DFT results

monoclinic rubidium yttrium scandium telluride Rb3YSc2Te6 (space group C2/m) by r2SCAN+rVV10 => VB1–VB2 splitting 0.00 eV